Task: estimate the r2SCAN result for Co substituting for Si at the Σ11 (113)[1-10] symmetric tilt grain boundary in fluorite CoSi2 (substituting on the most compressed Si site, one antisite atom per 0.94 nm²) (remark: not checked against measurements).
Answer: energy change on moving the solute from a substitutional site in bulk CoSi$_{2}$ to the segregation site -0.90 eV